Calculated properties

crystal & space group & theory & magnetization M [μB per atom] \\
\hline
LiSrPd & P6$_3$/mmc & r2SCAN meta-GGA & 0.00 \\